Crystal, Space group, Method, Computed least direct gap [eV]
tetragonal BaPb2S3, I4/mmm, r2SCAN+rVV10, 1.43